Simulation summary

PbSnO₃ (space group Amm2, orthorhombic), uniaxially strained by -2% along [001] by DFT-PBE → total energy per atom referenced to zero strain 2.927 meV atom⁻¹, uniaxial stress (tension positive) -3.261 GPa